Task: estimate the transition-state theory with Eckart tunneling on ωB97M-V//ωB97X-D3(BJ) result for the bimolecular gas-phase insertion step SiCl2 + VOCl3 → VO(SiCl3)Cl2 (remark: this method missed its lab check on rates; part of the path wasn't followed, so the barrier may be higher; overstated, as the saddle lies below the reactants; may be far slower at low pressure).
Answer: log10 of the fraction of collisions leading to reaction at 100 °C (high-pressure limit) -5.5, log10 of the fraction of collisions leading to reaction at 200 °C (high-pressure limit) -5.4, log10 of the fraction of collisions leading to reaction at 300 °C (high-pressure limit) -5.4 and log10 of the fraction of collisions leading to reaction at 400 °C (high-pressure limit) -5.4

Q: What does transition-state theory with Eckart tunneling on ωB97M-V//ωB97X-D3(BJ) give for the gas-phase protolysis Hf(N(CH3)2)3Cp + N2H4 → Hf(N(CH3)2)2(NH2NH)Cp + HN(CH3)2 (remark: this method missed its lab check on rates)?
A: The log10 of the fraction of collisions leading to reaction at 100 °C (high-pressure limit) is -9.3, the log10 of the fraction of collisions leading to reaction at 200 °C (high-pressure limit) is -8.8, the log10 of the fraction of collisions leading to reaction at 300 °C (high-pressure limit) is -8.4 and the log10 of the fraction of collisions leading to reaction at 400 °C (high-pressure limit) is -8.2.

Task: estimate the transition-state theory with Eckart tunneling on ωB97M-V//ωB97X-D3(BJ) result for the vapor-phase conversion of RhCl(PF3) into RhH(CH3O)Cl(PF3) via CH3OH oxidative addition (remark: this method missed its lab check on rates; needs a change of spin, so may be far slower; another path, which needs no crossing of spins, may set the rate; may be far slower at low pressure).
Answer: common logarithm of the limiting high-pressure reaction probability per collision via the singlet route at 100 °C -9.6, common logarithm of the limiting high-pressure reaction probability per collision via the singlet route at 200 °C -8.9, common logarithm of the limiting high-pressure reaction probability per collision via the singlet route at 300 °C -8.3 and common logarithm of the limiting high-pressure reaction probability per collision via the singlet route at 400 °C -7.9